{"compound": "cubic Y2O3", "space_group": "Ia-3", "system": "defect pair of a Ca dopant on an Y site and a Ca dopant on an Y site", "method": "PBE0", "metastable (0/-) level relative to the valence band maximum [eV]": 1.53, "metastable (-/2-) level relative to the valence band maximum [eV]": 1.48}